Computed values

compound & space group & system & functional & remark & result \\
\hline
LiLaSn2 & Cmcm, orthorhombic & r2SCAN structure, axes c < a < b & DFT-PBEsol & - & ballistic conductance per unit area across the (001) plane 0.291 ×10¹⁵ S/m²; ballistic conductance per unit area across the (100) plane 0.285 ×10¹⁵ S/m²; ballistic conductance per unit area across the (010) plane 0.127 ×10¹⁵ S/m²; ballistic conductance per unit area across the (110) plane 0.280 ×10¹⁵ S/m²; ballistic conductance per unit area across the (101) plane 0.266 ×10¹⁵ S/m²; ballistic conductance per unit area across the (011) plane 0.286 ×10¹⁵ S/m² \\
Al2Sc & Fd-3m, cubic & Sc antisite on the Al site & RPBE + defect scattering theory & not checked against measurements & dρ_0/dc (c → 0) 34.5 μΩ cm per at.% \\
P substituting for Al at the Σ5 (310)[001] symmetric tilt grain boundary in CsCl-type NiAl & - & 1.29 solute atoms per nm² & r2SCAN + Landauer transport & this method missed its lab check on pure metals' clean boundaries; may not be converged & change in specific resistance relative to the clean grain boundary 0.136 fΩ m²; ASR (area-specific resistance) 0.711 fΩ m²; 1 − T̄ (T̄ = mean electron transmission probability) 41.6 %; ballistic Landauer conductance per unit area 0.5849 ×10¹⁵ S/m² \\
breaking of the germanium-germanium bond in GeH2F-GeH3 (a molecular model of germanium) by liquid water & - & 3 further explicit waters, in pure water, associative path & r2SCAN-D4/SMD//B3LYP-D4 & this method missed its lab check; the change with temperature is unreliable; ωB97M-V's barriers for Ge and SiGe are far above those from measured etch rates & log10 of the per-bond transition state theory rate in s⁻¹ at 80 °C in pure H2O -9.1; log10 of the per-bond transition state theory rate in s⁻¹ at 160 °C in pure H2O -6.6 \\
amorphous oxide with a metal composition of In:Ga:Zn = 1:3:2 & - & O atom (neighbours Ga at 1.84 Å (which has 4 O), Zn at 1.90 Å (3 O), Zn at 2.13 Å (4 O), In at 2.37 Å (6 O); 3.01 Å from the defect) at an O vacancy (charge +2; the missing O was bonded to 1 In, 1 Ga and 1 Zn; nearest metals Zn at 2.4 Å, In at 2.9 Å, Ga at 3.2 Å, Ga at 3.3 Å and Ga at 3.4 Å) & LAK ΔSCF on r2SCAN geometries & not checked against measurements; a learned potential made the glass; without the cell's charged background, about 0.2 eV higher per unit of positive charge & oxygen 1s core-level binding energy minus its mean value in the film without defects 0.77 eV \\
h-BN & P63/mmc & Se on N's site & DD-RSH-CAM & - & d_min(Se–B), q = +1 1.91 Å; Δr(Se) from the lattice site, q = +1 0.95 Å; d_min(Se–B), q = 0 1.94 Å; Δr(Se) from the lattice site, q = 0 1.10 Å; d_min(Se–B), q = -1 1.99 Å; Δr(Se) from the lattice site, q = -1 1.26 Å \\
amorphous oxide with a metal composition of In:Ga:Zn = 1:1:2 & - & O atom (bonded to 1 Ga and 3 Zn; 3.39 Å from the defect) at an O vacancy holding one H (charge -1; as H on metal; the missing O was bonded to 1 In and 2 Zn; nearest metals Zn at 1.9 Å, Zn at 2.3 Å, Zn at 2.9 Å, In at 2.9 Å and Zn at 3.3 Å) & HSE06 on r2SCAN geometries & such values missed their lab check; a learned potential made the glass; it may ionize in a larger cell; metals trap two of the electrons, and in HSE06 such forms are almost never as stable as charge +1; includes a lasting rearrangement of the glass & electric quadrupole coupling constant C_Q of the O-17 nucleus 3.49 MHz \\
Ta(CH3)4Cl* + H* → Ta(CH3)3Cl* + CH4* on Al-terminated Al3Ta(110) & - & - & RPBE//rev-vdW-DF2 & this method puts whole depositions too far uphill & energy of reaction with all species adsorbed separately -1.84 eV \\
amorphous Al2O3 layer between (001)-oriented TiN electrodes & - & mean line of the regular O atoms 3 to 5.5 Å from the metal in the amorphous Al2O3 in a stack & PBEsol ΔSCF on r2SCAN geometries & one small model of the interface; the stack has a lower, rebuilt form; the oxide's binding energies are probably too high & EB(O 1s) relative to EF, calibrated to one measured peak 532.59 eV \\
B3 AlP & - & substitutional C on the Al site, charge +1, no free-carrier scattering, 1e20 defects/cm³ & PBEsol (partly with r2SCAN force constants) + T-matrix and Boltzmann transport & the same calculation in r2SCAN missed its lab check on dopants that give free carriers; the defect's scattering is probably a little low & lattice thermal conductivity at 300 K with defect scattering from force-constant changes only 56.0 W m-1 K-1 \\
free-standing (001) slab of polar orthorhombic (Pca21) ZrO2 with 6 cation layers & - & polar axis c, with 2 × (O added as a peroxide) on each face per 27 Å² cell, faces named by its polarization as cut & PBEsol on r2SCAN+rVV10 geometries & not checked against measurements; the film left that phase as it relaxed, and what it became depends on the search & surface excess energy per unit area relative to the parent crystal and gaseous O2 at 0 K, averaged over both sides 1.556 J m⁻²; E_form from bulk monoclinic P21/c and free molecular O2 at 0 K 484.5 meV per cation; electron potential energy in vacuum outside the positive polar surface minus that outside the negative one -0.01 eV \\
Ge (Fd-3m) with Ga on 3.12% of the Ge sites (1.4×10²¹ cm⁻³) & - & periodic array of neutral dopants, at the undoped r2SCAN lattice, no spin-orbit coupling, conduction band edge taken at L & DFT-r2SCAN & not checked against measurements & free holes per dopant 1 \\